Crystal	Theory	Surface free energy [J m⁻²]	Mean surface stress τ [N/m]	Margin to a phase boundary [eV]	Segregation energy E_seg [eV]
germanium in silicon (001) strained by −3.5% and exposed to iodine at Δμ = −0.5 eV	VASP (PBE)	0.955	-0.677	0.16	-0.156